Computed values

- Si [Fd-3m], under a constant hydrostatic pressure of 4 GPa, in tension along [100], other stresses relaxed, stress and strain counted from the hydrostatic state: r²SCAN deformation enthalpy at 15% elongation 196.2 meV/atom, deformation enthalpy at 17.5% elongation 265.7 meV/atom, deformation enthalpy at 20% elongation 343.9 meV/atom, deformation enthalpy at 22.5% elongation 428.7 meV/atom, deformation enthalpy at 25% elongation 516.8 meV/atom, deformation enthalpy at 27.5% elongation 603.8 meV/atom
- pristine Ru(0001), reaction [C7H5O]* + Hf(NMe2)4 → NMe2* + [C7H5O]Hf(NMe2)3* (Hf(NMe2)4 = tetrakis(dimethylamido)hafnium) at a full inhibitor layer of benzaldehyde (bound by benzaldehyde → C7H5O* + ½ H2; 2.5 per nm²), less one molecule per cell,, 1.57 nm² cell, gas at 10 Pa: transition-state theory on r2SCAN+rVV10 (remark: not checked against measurements; from a constrained structure, not a true saddle; the true top may be higher; with estimated vibrations) Arrhenius activation energy at 250 °C, relative to the adsorbed state 0.03 eV, log10(A / s⁻¹) for the reaction from the adsorbed state at 250 °C 13.1, log10 of the surface reaction rate constant relative to the adsorbed state, k in s⁻¹, T = 250 °C 12.8, log10(k_−1/s⁻¹) for the reverse step at 250 °C 2.7, log10 of the forward turnover frequency in s⁻¹ at 250 °C, neglecting the reverse reaction 3.0
- single Bi atom on freestanding pristine monolayer MoSe2 in the 1H phase: rev-vdW-DF2 on r2SCAN+rVV10 geometries (remark: the same calculation in r2SCAN+rVV10 missed its lab check) Eb at the lowest-energy site, relative to the free atom (positive = bound) 0.39 eV, energy at the top of the pass-through barrier, relative to the atom far from the sheet 4.94 eV
- the reaction 2 Ni(iPr-dad)2(g) + SiCl4(g) + 2 H2(g) → Ni2Si(s) + 4 iPr-dad(g) + 4 HCl(g), iPr-dad: 1,4-diisopropyl-1,4-diazabutadiene: optB88-vdW//rev-vdW-DF2 (remark: this method missed its lab check, putting depositions too far uphill) electronic energy of reaction 3.59 eV, ΔG at 200 °C with each gas at 1 bar 0.48 eV, ΔG at 300 °C with each gas at 1 bar -0.14 eV, ΔG at 400 °C with each gas at 1 bar -0.75 eV
- gas-phase DEA reaction NbOCl3 + e⁻ → NbCl3 + O⁻: PBE0-D3(BJ)//ωB97X-D3(BJ) (remark: not checked against measurements) Eth (thermochemical, 0 K) 5.92 eV
- Ru substituting for one Mo atom at a depth of 3.0 Å in Mo(100): rev-vdW-DF2 height h of Ru above the top atoms of the bare surface -3.01 Å, Ru displacement from the ideal lattice site 0.02 Å, shortest Ru–Mo distance 2.73 Å, net Bader charge of Ru -0.71 e, maximum host-atom displacement Δr_max 0.05 Å
- clean CaO(100) slab, top Ca atom (originally bonded to 5 O) carrying 1 hfac (the surface has 1 H on its O atoms), 1.37 nm² cell: r2SCAN+rVV10 Bader charge q of the calcium atom 1.56 e, Σq_Bader over the ligands -1.00 e, outward movement of the Ca atom 0.09 Å, minimum Ca-surface bond length 2.30 Å, remaining surface coordination of the Ca atom, ligands excluded 5
- near-interface Si dangling bond (back bonds: 2 Si, 1 O) in HfSiO4 on Si(001), 0.7 Å into the Si from interface 1, the upper (001) face of Si against HfSiO4, total charge 0, reaction: Si• + H2 → Si-H + H: r2SCAN+rVV10 (remark: one path at one site in one model; the released atom ends up bonded, not free; the same calculation in HSE06 missed its lab check) initial-state energy on the reaction path, measured from the bare neutral dangling bond and isolated H2 0.03 eV, ETS relative to neutral DB + H2(g) 0.67 eV, E(separated products) − E(separated reactants) 1.08 eV